Calculated properties

formula, space group, method, result
V2IClF4, "Pmma, no. 51", r2SCAN+U+rVV10, shear modulus 18.3 GPa; E 46.6 GPa
perovskite-type RbNbO3, Amm2, DFT (r2SCAN), E_f -2.71 eV atom⁻¹
CrMg2Sr2H8, "R-3m, no. 166", r2SCAN+rVV10, E_f -0.31 eV atom⁻¹
TaWO5, C2/c, r2SCAN+U, density ρ 8.67 g cm⁻³; energy relative to competing phases 29 meV atom⁻¹
AlHg2CsSe4, "P3121, no. 152", hybrid DFT (HSE06), calculated smallest direct gap 2.38 eV
CuAgB2Se4, "P2221, no. 17", hybrid DFT (HSE06), calculated smallest direct gap 2.47 eV
NiCu3Ga4Al4, I-42m, DFT (r2SCAN), density ρ 5.72 g cm⁻³; energy relative to competing phases 23 meV atom⁻¹; crystal binding energy relative to isolated atoms 3.74 eV atom⁻¹; Fermi-level density of states 0.28 per eV per atom
ZnSrOTe, "P3m1, no. 156", DFT (r2SCAN), E_f -1.80 eV atom⁻¹